First-principles data

Calculations on an added S atom (bonded to 2 Si at 2.10 to 2.16 Å with an angle of 103°; 0.9 Å into the Si from the interface) at a regular Si-Si bond with added S (charge 0; 1.6 Å into the Si from the interface) in a stack of Si(001)–SiO₂ interface model 2 with HSE06 (remark: one small model of the interface; the passivant doesn't stay bonded at the defect; the named bond stays whole, and another breaks) yield an IAO-derived net atomic charge q(S) in the ground state of -0.36 e.